Simulation summary

Calculations on TiSi2Se6 (P-31m) with DFT-HSE06 yield a V/N of 20.3 Å3/atom.
Calculations on Ga2SiS (I-42d) (+2% uniaxial strain along [100]) with DFT-r2SCAN yield a V/N of 21.7 Å3/atom.
Calculations on AgMg2GaS4 (I-42m) with DFT-PBEsol yield a V/N of 21.7 Å3/atom.
Calculations on Ni7PdSi4 (I-42m) with DFT-r2SCAN yield a V/N of 12.6 Å3/atom.